Simulation summary

Li2ZrF6 [P-31m], gap: HSE06, wavelength: 410, thickness: 500 by r2SCAN with independent particles and HSE06's gap, at 410 nm => refractive index at 410 nm 1.52, double refraction for 410 nm light 0.008